Simulation summary

Formula; Symmetry; Case; Method; Remark; Result
gas-phase reaction Te(tBu)Cl → TeCl + tBu; -; -; a collision-limit estimate on PBE0-D3(BJ); "not checked against measurements; spin-orbit coupling is treated only roughly"; "upper-bound log10 k(p→∞) at 200 °C, with k in s⁻¹ -2.2; upper-bound log10 k(p→∞) at 300 °C, with k in s⁻¹ 1.5; upper-bound log10 k(p→∞) at 400 °C, with k in s⁻¹ 4.1"
GaAs (gallium arsenide); F-43m; Cr_Ga at the Ga core of the 90° Shockley partial dislocation, Burgers vector 1/6⟨112⟩, line along ⟨110⟩, glide plane (111), core structure: glide set, with the double-period reconstruction, one defect per 16.0 Å of line; r2SCAN; "this method missed its lab check in Si; includes the potential of a charged line, which depends on the cell"; "binding energy to the dislocation (positive = attractive) at a Fermi level 0.21 eV above the VBM 0.78 eV; binding energy to the dislocation (positive = attractive) at a Fermi level 0.82 eV above the VBM 0.47 eV"
α-quartz silica; -; S(O)-H(i), charge +1, C1 symmetry, local vibrational mode: the highest of 2, mainly a stretch of S-H; PBEsol at r2SCAN's lattice; rough, as the stretch pulls hard on its neighbours; harmonic wavenumber 2168 1/cm
O vacancy in the vicinity of the a-InGa3Zn2O8/a-HfO2 interface; -; 2.0 Å from interface 1 in a-HfO2, coordinated by 3 Hf and 1 Zn; HSE06; one site in one model; "total spin moment in charge state +2 0.00 μB; d_min(Hf-Zn) across the vacancy, q = +2 3.13 Å"
CoCl2(10-14) with one added CoCl2 unit; -; reaction Co* + TMEDA(g) → Co(TMEDA)* (TMEDA = tetramethylethylenediamine) at the added Co atom (originally bonded to 4 Cl), 1.49 nm² slab cell; r2SCAN+rVV10; not checked against measurements; ΔE of ligand uptake -2.74 eV
gas-phase reaction AlMe2(OtBu) → AlMe(OtBu) + Me; -; -; a collision-limit estimate on r2SCAN-D4//PBE0-D3(BJ); not checked against measurements; "upper-bound log10 k(p→∞) at 200 °C, with k in s⁻¹ -16.9; upper-bound log10 k(p→∞) at 300 °C, with k in s⁻¹ -10.8; upper-bound log10 k(p→∞) at 400 °C, with k in s⁻¹ -6.5"
bare C54 TiSi2(001) surface; -; "reaction MoO2Cl2 → MoO2Cl2* (between the inhibitors) at a full inhibitor layer of pyridine (bound by pyridine → C5H4N* + H*; 3.8 per nm²), in-plane cell area 1.57 nm²"; rev-vdW-DF2//r2SCAN+rVV10; "not checked against measurements; a lower path may exist; the adsorbed precursor is ionized, so this holds only at about one per cell; the slab has a lower form; the top may be a constrained point on the way into the layer"; ETS − EIS, with the adsorbed state as initial state (IS) 0.23 eV
electron-attachment-induced dissociation of gaseous CF3CHFCF3 into F and isomerized CF3CHFCF2⁻; -; parent molecule: 1,1,1,2,3,3,3-heptafluoropropane; ωB97M-V//ωB97X-D3(BJ); not checked against measurements; reaction threshold energy from thermochemistry at 0 K 2.43 eV
the gas-phase ion-pair formation e⁻ + Si(NEt2)(OMe)2 → Si(OMe)2⁺ + NEt2⁻ + e⁻; -; -; r2SCAN-D4//ωB97X-D3(BJ); not checked against measurements; reaction threshold energy from thermochemistry at 0 K 9.63 eV
clean Cu(111) surface; -; "reaction Hf(NO3)4 → HfN4O12* (with its ring open) at a full inhibitor layer of acetic acid (bound by AcOH → C2H3O2* + ½ H2; 6.7 per nm²), less one molecule per cell,, in-plane cell area 1.48 nm²"; optB88-vdW//r2SCAN+rVV10; "not checked against measurements; the inhibitors move aside, over an unknown barrier"; reaction energy from the separated reactants to the adsorbed products -1.72 eV
amorphous Al2O3 surface with an OH density of 7.2 nm⁻²; -; "Mo(CO)6 adsorbed on a full inhibitor layer of (dimethylamino)dimethyl(octyl)silane (bound by SiMe2(nOct)(NMe2) + H* → SiC10H23* + C2H7N; 2.7 per nm²), in-plane cell area 1.11 nm²"; r2SCAN+rVV10; "not checked against measurements; one patch of a glass that a learned potential made; the slab has a lower form"; adsorption energy for molecular (undissociated) adsorption, negative if favorable -0.72 eV
gaseous MoOS⁻; -; quartet, anion of: oxosulfidomolybdenum; ωB97X-D3(BJ); -; "ω_harm (mode 1 of 3, numbered by increasing wavenumber) 180 1/cm; ω_harm (mode 2 of 3, numbered by increasing wavenumber) 502 1/cm; ω_harm (mode 3 of 3, numbered by increasing wavenumber) 950 1/cm"